Computed values

Calculations on ordered Hf0.5Ti0.5B2 in P6/mmm with r2SCAN yield a magnetic moment of 0.00 μB per atom.